Simulation summary

HSE06 gives Mg2SnSiN4 (Pm) a theoretical band-gap energy of 1.39 eV. r²SCAN gives carbon substituting for nitrogen (site 3 of 3) in Ga₅AlN₆ (#157) (5.56% C doping) (remark: doubtful: the moment doesn't fit the electron count, so bands are partly filled on this k-mesh) a theoretical max. energy gap near EF of 2.290 eV and a theoretical energy gap between occupied and unoccupied states of 0.000 eV.